According to RPBE on rescaled r²SCAN geometries, F trapped at a vacancy of B in titanium diboride (TiB2) (P6/mmm) (fluorine with 3 Ti and 4 B in its coordination shell) (remark: not checked against measurements) has a ZPE-uncorrected E_bind(F_i–vacancy) with attraction taken as positive of 3.36 eV and a zero-point-corrected vacancy binding energy E_bind of interstitial F (ZPE from r2SCAN, positive when binding is favorable) of 3.37 eV.

According to PBEsol on rescaled r²SCAN geometries, F trapped at a vacancy of C in niobium carbide (NbC) (Fm-3m) (fluorine with 6 Nb and 12 C in its coordination shell) (remark: not checked against measurements) has a ZPE-uncorrected E_bind(F_i–vacancy) with attraction taken as positive of 3.88 eV and a zero-point-corrected vacancy binding energy E_bind of interstitial F (ZPE from r2SCAN, positive when binding is favorable) of 3.89 eV.

According to r2SCAN, F trapped at a vacancy of Ru in ruthenium dioxide (RuO2) (P42/mnm) (F coordinated by 2 Ru and 2 O, host O displaced from the lattice sites) (remark: not checked against measurements; run without spin, though r2SCAN would give the crystal moments) has a ZPE-uncorrected E_bind(F_i–vacancy) with attraction taken as positive of 2.16 eV and an interstitial F–vacancy binding energy including zero-point energy (positive = attractive) of 2.17 eV.